* hydroxylated monoclinic HfO2(-111), with 2.3 terminal OH and 2.3 bridging OH per nm², surface Hf atom (bonded to 6 O, and to O of the adsorbate; 1.8 Å below the adsorbate-free surface's top heavy atom; one of 2 alike) beside the adsorbed product of the step O-Hf(OtBu)3* + H2O → O-Hf(OH)(OtBu)2* + tBuOH (earlier: Hf(OtBu)4 binds at O-H and loses OtBu as tBuOH), coverage 0.76 per nm²: r2SCAN+rVV10 (remark: the product may have lower forms) shortest Hf–O bond length 2.05 Å, max. Hf-O bond distance 2.29 Å, Hf–O bond length to the adsorbate 2.22 Å